Calculated properties

Q: What does DFT-r2SCAN give for aluminum impurity at the Σ5 (210)[001] symmetric tilt boundary in fcc iridium (boundary loaded with 1.21 solute atoms per nm²) (remark: this method missed its lab check)?
A: The segregation energy at the most favorable segregation site, referenced to the lowest-energy bulk Ir site (negative means segregation is favorable) is -0.41 eV.